Calculated properties

gas-phase reaction SeH(CF3) → SeH + CF3 | PBE0-D3(BJ) | Se-C distance to the leaving ligand in the reactant: 1.957 Å | total Wiberg-Mayer bond order to the leaving ligand: 0.97 | relaxed force constant of the bond that breaks: 253 N/m | Bader charge on the leaving ligand in the reactant: -0.21 e | electronic dissociation energy to unrelaxed fragments: 287 kJ/mol
gas-phase reaction SeMe → Se + Me | PBE0-D3(BJ) | Se-C distance to the leaving ligand in the reactant: 1.932 Å | total Wiberg-Mayer bond order to the leaving ligand: 1.06 | relaxed force constant of the bond that breaks: 264 N/m | Bader charge on the leaving ligand in the reactant: -0.06 e | electronic dissociation energy to unrelaxed fragments: 307 kJ/mol